Calculations on SbSeBr in #62 with HSE06+D3 yield a mean atomic volume of 27 Å^3/atom. Calculations on LiAuF2 in #166 with hybrid DFT (HSE06) yield a calculated direct band gap of 3.54 eV. With hybrid DFT (HSE06), we obtain for TaTe2Cl6 in C2/m a calculated band-gap energy of 1.4 eV. With r2SCAN+D4, we obtain for CHP in I4mm a formation energy from the elements of 0.8 eV per atom. Calculations on LiAgCu2Se2 in P4/nmm with DFT-PBEsol yield a formation energy from the elements of -0.4 eV per atom. Calculations on La3BiS6 in P21/m (gap: HSE06, wavelength: 589, thickness: 500) with r2SCAN+rVV10 with independent particles and HSE06's gap, where absorption reaches 1 per μm (remark: by direct transitions alone, 0.46 eV above the indirect gap) yield an E(α = 1 μm⁻¹) of 2.20 eV. With DFT (r2SCAN), we obtain for CsMgPO4 in P-3 a crystal density of 3.58 g/cc, an energy above the lowest-energy combination of other phases of 14 meV per atom and an atomisation energy per atom of 5.16 eV per atom. With DFT-PBE, we obtain for Fe4Ir2GaAs in #115 a formation energy from the elements of -0.1 eV per atom. With a test of r2SCAN's magnetic order (no splitting calculated), we obtain for CaV2O5 in #15 a mean AM spin splitting at the HSE06 level of 0.000 eV. Calculations on CsAuF3 in I4/mmm with hybrid DFT (HSE06) yield a calculated direct band gap of 1.54 eV. Calculations on CsF3 in #123 with r2SCAN+rVV10 yield a crystal density of 3.29 g/cc and an atomisation energy per atom of 2.40 eV per atom. With HSE06 with spin-orbit coupling, we obtain for BaSrPb in #62 a calculated band-gap energy of 0.3 eV. Calculations on LiYSi in #189 (spin polarization neglected) with DFT (r2SCAN) yield a crystal density of 3.40 g/cc, an atomisation energy per atom of 4.12 eV per atom and a DOS at the Fermi level of 0.06 per eV per atom. Calculations on CsMnCl4 in P4/mbm with r2SCAN+U+rVV10 yield a crystal density of 3.04 g/cc and an energy above the lowest-energy combination of other phases of 88 meV per atom. Calculations on CaIr4Be2Zn2 in #139 with DFT (r2SCAN) yield a rigidity modulus of 57.7 GPa and a Young's modulus of elasticity of 149 GPa. With r2SCAN+rVV10, we obtain for CaMnNH in #166 a net spin moment of 0.0 μB per atom.